DFT-r2SCAN run on LuMnAl2 (space group Cmcm) finished: calculated density = 6.44 g/cm³, decomposition energy ΔEd (compound minus competing phases) = 64 meV per atom, energy of cohesion = 4.07 eV atom⁻¹, DOS at the Fermi level = 0.48 per eV per atom
DFT-r2SCAN run on Gd4O5 (space group I4cm) finished: calculated density = 7.42 g/cm³, decomposition energy ΔEd (compound minus competing phases) = 30 meV per atom, energy of cohesion = 6.78 eV atom⁻¹